First-principles data

HSE06 run on Cs4Ag2AsSb (space group Amm2) finished: formation energy from the elements = -0.4 eV/atom
BEEF-vdW run on Ir₄AuSn₅ (space group P4/mmm) (remark: doubtful: it includes the strain energy of another functional's geometry) finished: formation energy from the elements = 0.1 eV/atom
PET-OMat-S (machine-learned potential) run on SrB6 (space group Pm-3m) finished: formation energy from the elements = -0.4 eV/atom; vs measured: formation enthalpy = -50.4 kcal/mol (298 K)
rMS-RPBEl run on Ag₇Mg (space group Fmmm) finished: formation energy from the elements = -0.1 eV/atom
TM run on Sc₃Sb₂Te (space group P6₃/mmc) (remark: doubtful: it includes the strain energy of another functional's geometry) finished: formation energy from the elements = -1.1 eV/atom
PET-OMAD-S (machine-learned potential) run on Zr₃Cu₄SiGe (space group P6̄) finished: formation energy from the elements = -0.6 eV/atom
OFR2 run on Na₂InScSe₄ (space group I4̄) finished: formation energy from the elements = -1.2 eV/atom
PET-OMAD-S (machine-learned potential) run on GeSiC (space group I-4m2) finished: formation energy from the elements = 0.3 eV/atom
GAM run on Pd₄AgGa (space group Cmmm) finished: formation energy from the elements = -0.4 eV/atom
MACE-MPA-0 (machine-learned potential) run on zinc-blende strontium oxide finished: formation energy from the elements = -2.7 eV/atom; vs measured: SrO (NaCl type, Fm-3m): formation enthalpy = -592 kJ/mol (298 K)
r²SCAN run on Ga5Al2As4P3 (space group R3m) finished: formation energy from the elements = -0.5 eV/atom
LDA run on Ir4SiGe (space group Pmn21) (remark: doubtful: it includes the strain energy of another functional's geometry) finished: formation energy from the elements = -0.3 eV/atom
rev-vdW-DF2 run on TiTa₃SSe₇ (space group Pm) finished: formation energy from the elements = -0.9 eV/atom
PBEsol run on LaFe₂Ga (space group P6₃/mmc) finished: formation energy from the elements = -0.2 eV/atom
vdW-DF-cx run on Ba4SiGe3N8 (space group P-4) (remark: doubtful: it includes the strain energy of another functional's geometry) finished: formation energy from the elements = -1.0 eV/atom
PBEsol run on CaAg2S2 (space group I41/amd) finished: formation energy from the elements = -0.9 eV/atom
r2SCAN+rVV10 run on CdCuMg₂O₄ (space group Pmm2) finished: formation energy from the elements = -1.7 eV/atom
TM run on TaCo4Cu (space group F-43m) (remark: doubtful: it includes the strain energy of another functional's geometry) finished: formation energy from the elements = -0.1 eV/atom
HSE06 run on kesterite CdCu2GeSe4 (space group I-4) finished: formation energy from the elements = -0.5 eV/atom
r²SCAN run on BaZnS2O8 (space group P-3) finished: formation energy from the elements = -2.0 eV/atom
PBEsol run on Zr₂Ir₂SnAl (space group P6̄m2) finished: formation energy from the elements = -0.7 eV/atom
OFR2 run on La₂NiPdZn (space group Imm2) (remark: doubtful: it includes the strain energy of another functional's geometry) finished: formation energy from the elements = -0.5 eV/atom
optPBE-vdW run on KZn₄As₃ (space group P4/mmm) finished: formation energy from the elements = -0.3 eV/atom
LDA run on CsLuO₂ (space group R3̄m) (remark: doubtful: it includes the strain energy of another functional's geometry) finished: formation energy from the elements = -3.0 eV/atom